First-principles data

Q: What does r²SCAN give for NaFeF3 (sodium iron trifluoride) [R-3]?
A: The formation energy is -2.59 eV per atom.

Task: estimate the r²SCAN+rVV10 result for Cs2Sn2Se2S3 [C2/c].
Answer: formation energy -0.92 eV per atom

Task: estimate the r²SCAN result for YMg2Ga [Cmcm].
Answer: formation energy -0.34 eV per atom

Q: What does r²SCAN+U give for Cs3NiO2(O2)2 [P-1]?
A: The formation energy is -1.10 eV per atom.

Q: What does PBE+U give for NiPd2O4 [C2/m]?
A: The formation energy is -0.66 eV per atom.

Task: estimate the HSE result for rutile chromium dioxide.
Answer: formation energy -1.88 eV per atom
In experiments on CrO2 (P42/mnm), the formation enthalpy is -598 kJ/mol (298 K).

Task: estimate the r²SCAN result for Li4SnO4 [C2/m].
Answer: formation energy -2.05 eV per atom

Task: estimate the r²SCAN+rVV10 result for CrSb2 [Pnnm].
Answer: formation energy -0.08 eV per atom

Task: estimate the r²SCAN result for BaSrO2 [Fd-3m].
Answer: formation energy -2.85 eV per atom

Q: What does GGA-PBE give for LiBaTaSe4 [I-4]?
A: The formation energy is -1.23 eV per atom.

Q: What does r²SCAN give for CaIrAl4Si2 [P4/mmm]?
A: The formation energy is -0.60 eV per atom.

Q: What does r²SCAN give for U2Ge [Pnma]?
A: The formation energy is -0.26 eV per atom.

Q: What does r²SCAN give for Mn4Si [R-3m]?
A: The formation energy is -0.01 eV per atom.

Q: What does r²SCAN+rVV10 give for LaScSb [I4/mmm]?
A: The formation energy is -1.05 eV per atom.

Task: estimate the r²SCAN+rVV10 result for Tl2AuTaTe4 [I-42m].
Answer: formation energy -0.27 eV per atom

Task: estimate the GGA-PBE result for B2 YIn [Pm-3m].
Answer: formation energy -0.51 eV per atom

Q: What does HSE give for tetragonal lithium metaborate?
A: The formation energy is -2.49 eV per atom.
Experimentally, LiBO2 (P21/c) has a formation enthalpy of -243.4 kcal/mol (298 K, solution calorimetry).

Task: estimate the r²SCAN+U result for VTcF6 [Fm-3m].
Answer: formation energy -2.71 eV per atom

Q: What does r²SCAN give for HfTiIr6B [P4/nmm]?
A: The formation energy is -0.84 eV per atom.

Q: What does r²SCAN give for BaGe (barium monogermanide) [Cmcm]?
A: The formation energy is -0.72 eV per atom.

Task: estimate the r²SCAN result for La2MgSb4 [Pccm].
Answer: formation energy -0.97 eV per atom

Q: What does r²SCAN give for Ba2HgAs2 [Cmc2_1]?
A: The formation energy is -1.08 eV per atom.

Task: estimate the r²SCAN result for CaPt2O4 [P4_2/mmc].
Answer: formation energy -1.33 eV per atom

Task: estimate the HSE result for Ra2CaMoO6 [Fm-3m].
Answer: formation energy -2.65 eV per atom